orthorhombic intermetallic Zr11Rh4In9 [No. 65] / DFT-r2SCAN / states at the Fermi level: 0.47 per eV per atom
tetragonal intermetallic Zr2PtGa2 [No. 127] / DFT-r2SCAN / states at the Fermi level: 0.33 per eV per atom
monoclinic potassium palladium uranium sulfide K2Pd2US4 [No. 12] / DFT-r2SCAN / states at the Fermi level: 0.19 per eV per atom
ScPt5Al [P4/mmm] / DFT-r2SCAN / states at the Fermi level: 0.58 per eV per atom
hexagonal intermetallic CoRu3 [No. 194] / DFT-r2SCAN / states at the Fermi level: 0.99 per eV per atom
orthorhombic intermetallic CrCo5 [No. 38] / DFT-r2SCAN / states at the Fermi level: 0.86 per eV per atom
trigonal intermetallic Ca2AgAu6 [No. 164] / DFT-r2SCAN / states at the Fermi level: 0.46 per eV per atom
orthorhombic palladium zinc silicide Pd8Zn2Si [No. 71] / DFT-r2SCAN / states at the Fermi level: 0.31 per eV per atom
tetragonal intermetallic Ca2Pt3GaAl4 [No. 115] / DFT-r2SCAN / states at the Fermi level: 0.45 per eV per atom
HgH [Fddd] / r²SCAN+rVV10 / states at the Fermi level: 0.071 per eV per atom
triclinic calcium manganese oxide Ca2Mn9O13 [No. 2] / r²SCAN+U / states at the Fermi level: 0.11 per eV per atom
tetragonal intermetallic TaNbNiPd [No. 99] / DFT-r2SCAN / states at the Fermi level: 0.53 per eV per atom